First-principles data

At the r²SCAN level, Sc<sub>4</sub>RhPd<sub>2</sub>In (space group R-3m) shows a volume of 18.7 Å3/atom.